First-principles data

Be(N3)Br (C2/c) / r²SCAN+rVV10 / total magnetic moment per atom 0.0 μ_B/atom
KInGeTe4 (I-4) / r²SCAN+rVV10 / density 4.75 g cm⁻³ / cohesive energy Ec 3.00 eV per atom